Task: estimate the HSEsol result for a (100) slab of Pt₃Si in #62 (5.5 Å film).
Answer: vacuum work function 5.06 eV

Q: What does MGGAC give for the (110) surface of TiTe in Pnma (9.7 Å film)?
A: The vacuum work function is 4.21 eV.

Q: What does rMS-RPBEl give for a (100) thin film of ZrAu₂Al₂ (about 8 Å thick, with Sn for the outermost Al)?
A: The vacuum work function is 4.50 eV.

Q: What does LDA give for a neutral Ge antisite on the As site (site 4 of 4) in a sheet of GeAs₂ (48-atom cell)?
A: The vacuum work function is 4.90 eV.